DFT results

When the reaction Si-N + H2 → Si-H + H-N of one molecule with one Si-N bond in Si-rich a-SiN:H with 13 at.% H (Si52N56H16 model) (one site selected for a low TS, d(Si–N) = 1.79 Å, neighbors: 2 N + 2 Si (attacked Si), 3 Si (leaving N), ∠Si–N–Si = 112°, 115° from this bond) is calculated with transition-state theory on r2SCAN+rVV10 (remark: not checked against measurements; the glass is a bond-switching model; may be several orders of magnitude too high; the attacked bond doesn't fully break; no tunnelling or back reaction), the log10 of the rate constant in s⁻¹ (once the molecule is beside the bond, 25 °C) is -5.5 and the log10 of the rate per bond in s⁻¹ (in equilibrium with the gas at 1 bar, 25 °C) is -16.1. We ran r2SCAN+rVV10//rev-vdW-DF2 on CH3C(CH2)CH3 adsorbed on the Si-terminated Mo3Si(110) surface (remark: the same calculation in rev-vdW-DF2 missed its lab check) and found that its adsorption energy (negative if bound) is -0.65 eV and its formation energy (against CH4(g) and H2(g)) is 3.05 eV. When an ordered monolayer of the alkyne C6H10 (R-C≡CH → RCC* + ½ H2, R = butyl) on adsorbate-free Cu(111) surface (5.21 molecules/nm², 2 per cell) is calculated with BEEF-vdW on rev-vdW-DF2 geometries (remark: not checked against measurements), the reaction energy per molecule (from the uncoated surface and the gas, negative if favourable) is -0.45 eV and the work function of the uncoated surface is 4.99 eV. When hydrogen at an interstitial site complexed with an oxygen-site vacancy in sinoite (Si2N2O) (ground-state configuration in each charge state) is calculated with HSE (remark: the supercell may bias an open shell's anisotropy; not checked against measurements), the slope of the formation energy with tensile biaxial strain in the (001) plane (charge -2, Fermi level at the valence band top) is 53 meV/% and the slope of the formation energy with tensile strain under uniaxial stress along [100] (charge -2, Fermi level at the valence band top) is 30 meV/%. We ran r2SCAN with semicore states on an O atom (bonded to 4 In at 2.11 to 2.60 Å) in amorphous ternary oxide containing indium and gallium in a mole ratio of 3 to 1 (pristine structure from quench run 2) (remark: such values missed their lab check; a learned potential made the glass) and found that its quadrupole coupling C_Q of ¹⁷O is 2.57 MHz. When the initial uptake of Mo(C6H6)2 after the inhibitor (dimethylamino)trimethylsilane (100 Pa; a layer with a one-molecule gap in each cell wherever it stays) on clean molybdenum (110) versus OH-terminated amorphous SiO2 (4.1 OH/nm²) (gas-phase precursor at a pressure of 10 Pa) is calculated with transition-state theory on optB88-vdW//r2SCAN+rVV10 (no better than guessing on published processes) (remark: r2SCAN+rVV10 missed its lab check on sticking probabilities; first steps on ideal surfaces, not a film's selectivity; one patch of a glass that a learned potential made; the limits are for a further step that takes 1 s or no time; the slab has a lower form; this approach missed its lab check on selectivity; uptake on Mo(110) may be too high; uptake on SiO2 is rough), the lower limit of log10 of the uptake rate on Mo(110) over that on SiO2 (250 °C) is 15.6 and the upper limit of log10 of the uptake rate on Mo(110) over that on SiO2 (250 °C) is 16.6. When gold at an interstitial site in 4H-SiC (overall spin moment 0 μB when the defect charge is +1, 1 μB when it is 0, metastable arrangement when it is +1) is calculated with DD-r2SCAN (remark: one charge is never the lowest (negative U)), the mass-weighted displacement ΔQ between the charge states (+1/0) is 3.57 amu^½ Å and the largest displacement of an atom between the charge states (+1/0) is 0.27 Å. When adsorbed N(CH3)2 on the Ru/Si-terminated (110) surface of CsCl-type RuSi (surface cell area 0.97 nm²) is calculated with RPBE//rev-vdW-DF2 (remark: not checked against measurements; at best metastable in rev-vdW-DF2; a forced packing, past saturation), the mean formation energy per adsorbate (8.2 per nm², against CH4(g), NH3(g) and H2(g)) is 5.98 eV. We ran DD-PBE0 on substitutional N on the O site in amorphous In-Zn-O (In:Zn = 2:1) (O site, first coordination shell in the undefected structure: 3 In at 2.05, 2.11, 2.13 Å) (remark: a learned potential made the glass; not checked against measurements, and a related check on crystals missed; one site in one model) and found that its transition level below conduction band (+1/-1) is 0.78 eV and its transition level above valence band (+1/-1) is 1.84 eV. We ran HSE06 + transition-state theory with r2SCAN prefactors on interstitial H in amorphous In-Zn oxide (In:Zn = 1:2) (mean over sites) (remark: a learned potential made the glass; not checked against measurements; in r2SCAN it would probably ionise first at some sites; a larger cell would probably lower r2SCAN's barrier at some sites) and found that its log10 of the lowest-barrier hop's rate per second (charge -1, H moves among the metals, at 100 °C) is 3.8, its log10 of the lowest-barrier hop's rate per second (charge -1, H moves among the metals, at 250 °C) is 6.5 and its log10 of the lowest-barrier hop's rate per second (charge -1, H moves among the metals, at 400 °C) is 7.9. We ran GGA-PBEsol on S at the Rh(111)/TaN(0001) coincidence interface with N-terminated WC-type TaN (1.00 nm² of interface per solute atom, surface cell ratio 16:13, relative rotation 13.9°, residual TaN strain 1.5% / 1.5%) (remark: the same calculation in r2SCAN missed its lab check; an idealized interface, with no sites tried inside the TaN; the fracture surfaces are metastable) and found that its Rice-Wang change in the work of separation per solute atom (negative if embrittling) (solute on the TaN fracture surface) is -0.76 eV. When In3Zr in I4/mmm, tetragonal (after r2SCAN structural relaxation) is calculated with r²SCAN, the product ρλ of resistivity and mean free path (constant mean free path, along a) is 18.4 ×10⁻¹⁶ Ω m², the product ρλ of resistivity and mean free path (constant mean free path, along c) is 40.5 ×10⁻¹⁶ Ω m² and the product ρλ of resistivity and mean free path (constant mean free path, from the conductivity's mean over directions) is 22.5 ×10⁻¹⁶ Ω m². We ran optB88-vdW//rev-vdW-DF2 on the reaction SiI2* → SiI* + I* on Ni-terminated δ-Ni2Si(100) (axes b < a < c) (remark: the same calculation in rev-vdW-DF2 missed its lab check; the saddle has no imaginary mode on a rigid slab) and found that its energy of the transition state relative to the gas-phase reactant is -3.45 eV. When AlN (wurtzite), Be content 8.33% and Ge content 8.33% of cation sites (0 GPa, Al40Be4Ge4N48 quasirandom supercell, single configuration, one polar domain) is calculated with LDA (remark: not checked against measurements), the piezoelectric constant e33 is 1.56 C/m², the piezoelectric constant e31 is -0.62 C/m², the piezoelectric constant e15 is -0.33 C/m² and the piezoelectric constant e31,f of a clamped film is -1.09 C/m². When polar orthorhombic (Pca21) HfO2 with Ni on 6.25% of the cation sites and compensating vacancies on 3.12% of the O sites (stress-free, one quasi-random Hf30Ni2O62 cell, uniform polarization reversal with oxygen crossing the cation planes, through Pbcm) is calculated with LDA (remark: not checked against measurements), the switching barrier is 173.0 meV per formula unit and the energy of the reversed state relative to the start, with the dopants left in place is 26.3 meV per formula unit. When a defect-free Zn-O bonding site near the interface of an a-SiO2 film on a-InGaZnO4 (model 2) (0.1 Å into the amorphous SiO2 from interface 1, total charge 0, reaction: Zn-O + H2O → Zn-OH + H-O) is calculated with r²SCAN (remark: one path at one site in one model; the start is hardly a minimum; not checked against measurements), the energy of the initial state relative to the neutral site alone and H2O in the gas is 0.42 eV.